DFT results

We ran r²SCAN on Hg on Ti's site in rutile TiO2 in P42/mnm (net spin 0 μB at charge 0 and 1 μB at charge -1, in a metastable form at charge 0) (remark: one charge is never the lowest (negative U); depends on the cell's size; such energies were too low in their lab check) and found that its vertical emission energy for radiative electron capture at charge state 0 is 1.12 eV. When the O atom (of those within 4 Å) whose 1s level changes most at an O vacancy (charge +2) in InGaZnO4 (amorphous, low density, 5.53 g/cm³) is calculated with LAK ΔSCF on r²SCAN geometries (remark: not checked against measurements; a learned potential made the glass; some sites include a lasting rearrangement of the glass), the 1σ of the O 1s CLS (N = 33 sites) is 0.58 eV. When an O atom (of a hydroxyl; neighbours Ga at 1.88 Å (which has 4 O), Ga at 1.94 Å (5 O); H at 0.976 Å; 0.98 Å from the defect) at interstitial H (charge +1; as a hydroxyl; nearest metals Ga at 2.4 Å, Ga at 2.5 Å, Ga at 3.0 Å, Ga at 3.1 Å and Ga at 3.2 Å) in Ga2O3 with an amorphous structure (spectrum broadened by 1 eV, photon energies calibrated using the experimental ZnO peak) is calculated with r²SCAN with half a core hole (remark: not checked against measurements; a learned potential made the glass), the O K-edge XANES peak height (absolute cross section, peak 1 of 2) is 1.74 Mb and the O K-edge absorption cross section at the 2nd of 2 peaks is 1.14 Mb. When reacted SiH2(NEt2)2 (turned into C8H23N2Si (with H from the slab, on Ru)) on 1 ML H(fcc)/Ru(0001) (surface coverage 0.63 nm⁻²) is calculated with r²SCAN on r²SCAN+rVV10 geometries (remark: other products may be lower), the work function with the adsorbate present is 3.45 eV. When a Si atom (in Cl3Si; bonded to 3 Cl, and to Al of the surface) of the adsorbed product of the step SiCl4 → SiCl3* + Cl* on clean Al(111) surface (surface coverage 0.91 nm⁻²) is calculated with r²SCAN ΔSCF on r²SCAN+rVV10 geometries (remark: its lab check passed, but had no case like this; the product may have lower forms), the binding energy of the Si 2p3/2 photoemission line (zero at the Fermi level, calibrated using one measured line) is 101.54 eV. We ran r²SCAN on r²SCAN+rVV10 geometries on a free-standing (001) slab of polar orthorhombic (Pca21) ZrO2 with 6 cation layers (P ∥ c, 1×2 supercell of area 53 Å², 2 OH⁻/H⁺ adsorbate pairs on the +/− polar faces, 2 Y on Zr sites plus 1 V_O, dopants in the first cation layer at the + face) (remark: not checked against measurements; includes a lasting rearrangement of the host) and found that its dopant solution energy (bixbyite Y2O3 consumed, monoclinic ZrO2 formed) is -0.218 eV per Y. When the transition state for the gas-phase ligand-exchange reaction MoH(O)2I + SiH4 → MoH2(O)2 + SiH3I (on the singlet potential energy surface) is calculated with ωB97X-D3(BJ), the distance between the Si and I atoms of the bond being made is 2.71 angstrom and the Mayer's bond order for the nascent silicon-iodine bond is 0.63. When a F–As defect pair (F_N–As_N) in gallium(III) nitride (charge +1, spin 1/2, about C1 symmetry, nucleus: F with 3 Ga at 1.99 to 2.29 Å, part of the defect, 2.54 Å from the atom with the most spin) is calculated with r²SCAN on HSE06 geometries (remark: this charge is never the stable one; in a test radical the isotropic part was over 25% off the all-electron value), the isotropic part of the fluorine-19 hyperfine coupling is 927 MHz and the axial component b of the fluorine-19 hyperfine interaction (A∥ = a_iso + 2b) is 102 MHz.